Computed values

When the adsorbed product of the step N-H* + B2H6 → N-B2H5* + H2 on NH$_2$/NH-terminated β-Si$_3$N$_4$(0001) with 6.0 NH$_2$ nm⁻² and 6.0 NH nm⁻² (coverage 0.67 per nm²) is calculated with r²SCAN on r²SCAN+rVV10 geometries (remark: the product may have lower forms), the vacuum level with the adsorbate relative to that of the adsorbate-free surface is 0.54 eV. We ran r²SCAN on r²SCAN+rVV10 geometries on reacted Si(nPr)Cl3 (split into C3H7Cl2Si (on O) and Cl (with no bond to the surface)) on a-Al$_2$O$_3$ with OH coverage of 7.2 nm⁻² (coverage 0.90 per nm²) (remark: one small patch, and a learned potential made the glass; the surface is metastable, as it has a lower form; other products may be lower) and found that its vacuum level with the adsorbate relative to that of the adsorbate-free surface is 0.16 eV. When intact adsorbed SiH3(NiPr2) on hydroxyl-covered monoclinic HfO$_2$($\bar{1}$11) with OH densities of 2.3 nm⁻² (terminal) and 2.3 nm⁻² (bridging) (coverage 0.76 per nm²) is calculated with r²SCAN on r²SCAN+rVV10 geometries, the vacuum level with the adsorbate relative to that of the adsorbate-free surface is -0.29 eV. We ran r²SCAN on r²SCAN+rVV10 geometries on reacted hexafluorobutadiene (inserted into a surface Si-O bond) on dried amorphous SiO$_2$ substrate with exposed, strained silicon sites and 1.4 × 10¹⁴ free OH groups per cm² (coverage 0.69 per nm²) (remark: one small patch, and a learned potential made the glass; the surface is metastable, as it has a lower form; other products may be lower) and found that its vacuum level with the adsorbate relative to that of the adsorbate-free surface is 0.06 eV. When reacted RuO4 (split into O2Ru (on Si) and 2 × O (on Si)) on OH/H-terminated Si(100)-(2×1) (one of each per dimer, all OH on the same side of the dimer row) (coverage 0.85 per nm²) is calculated with r²SCAN on r²SCAN+rVV10 geometries (remark: other products may be lower), the vacuum level with the adsorbate relative to that of the adsorbate-free surface is 0.37 eV. We ran r²SCAN on r²SCAN+rVV10 geometries on reacted H2S (split into SH (on Zr) and H (on O)) on hydroxylated m-ZrO$_2$($\bar{1}$11) at a bridging OH coverage of 4.5 nm⁻² (coverage 0.75 per nm²) (remark: other products may be lower) and found that its vacuum level with the adsorbate relative to that of the adsorbate-free surface is 0.14 eV. When intact adsorbed pyridine on bare amorphous InGaZnO$_4$ substrate (coverage 0.86 per nm²) is calculated with r²SCAN on r²SCAN+rVV10 geometries (remark: one small patch, and a learned potential made the glass), the vacuum level with the adsorbate relative to that of the adsorbate-free surface is -1.38 eV. When reacted EtSH (split into C2H5S (on Zn) and H (on O)) on hydroxylated wurtzite ZnO(0001), with 5.6 bridging OH per nm² (coverage 0.92 per nm²) is calculated with r²SCAN on r²SCAN+rVV10 geometries (remark: the slab has an unscreened polarization field; other products may be lower), the vacuum level with the adsorbate relative to that of the adsorbate-free surface is 0.68 eV.